Crystal	System	Functional	Remark	Result
TiN(111), with a full layer of O in the places of the next N, and H on one O in three	reaction O-H* + TiCl4 → O-TiCl3* + HCl (first ligand exchange), 0.93 nm² surface cell	r2SCAN+rVV10	not checked against measurements; a structure isn't fully relaxed	overall reaction energy, from separated reactants to separated products -0.28 eV; desorption energy of the volatile product 0.40 eV
interstitial Ti in amorphous Pd80Si20	initially placed in the largest voids and relaxed, averaged over sites	r²SCAN	this method missed its lab check; a learned potential made the glass; other atoms move most in some hops; single hops understate the barrier to diffusion	energy barrier of the most facile single hop 0.74 eV
loss of one H atom from adsorbed CH3CH2I to the Ru(0001) surface, leaving CH3CHI* and H*, at a CO precoverage of 9.8 per nm²	surface cell area 1.02 nm²	harmonic transition-state theory on r2SCAN+rVV10//rev-vdW-DF2	the same calculation in rev-vdW-DF2 missed its lab check on clean surfaces' barriers; an adsorbed state may be short-lived; further bonds break past the saddle	common logarithm of the rate constant of the back reaction in s⁻¹ per site, at 300 °C and unit coverages 9.4
O interstitial near the interface of noncrystalline SiO2 on noncrystalline InGaZnO4 (model 2)	4.0 Å into the amorphous InGaZnO4 from interface 2, bonded to 2 In + 1 Zn at charge +1, bonded to 2 In + 1 Zn at charge -2, Fermi level at the VBM of amorphous InGaZnO4, against O2 molecules	HSE	one site in one model; the defect moves or rebonds away from this site; not checked against measurements	formation energy of the +1 charge state -0.68 eV; formation energy of the 0 charge state 0.51 eV